Cd2Cs4Se3S (Cm) by r2SCAN+D3(BJ)-ATM (remark: doubtful) → direction-averaged hole mass mh (harmonic mean) 1.724 m₀
ordered PbS0.8Te0.2 (C2/m) by GGA-PBEsol (remark: without LO-TO splitting) → ω_max(Γ) 215 1/cm
Ni2PdMoGe2 (P4mm), uniaxial [001] strain of -1.5% by r²SCAN (remark: without LO-TO splitting) → ω_max(Γ) 284 1/cm
FeLiF6 (R-3), [0001], [11-20] shear strain component = +3.6% by r²SCAN → wavenumber of the lowest-lying optical phonon at the Brillouin zone centre (negative if imaginary) 108.3 1/cm
RhNa2CsCl6 (R-3) by vdW-DF3-opt2 (remark: doubtful) → average electron effective mass 2.74 m₀
PtHf2S2Se4 (P3m1) by rVV10 → arithmetic mean of the Voigt and Reuss shear moduli 25.61 GPa, Young's modulus E in the Hill approximation 63.40 GPa, elastic constant C11 129.2 GPa, elastic constant C12 30.69 GPa, elastic constant C13 15.60 GPa
Au2AgPdIn2 (C2) by GGA-PBEsol → ν_VRH 0.405, vL (polycrystal) 3.472 km/s, transverse elastic wave velocity in the polycrystal 1.391 km/s, Debye temperature from elastic wave velocities 179.9 K
ZrRu2Sn (Fm-3m) by GGA-PBEsol → cell volume per atom 16.4 Å³ per atom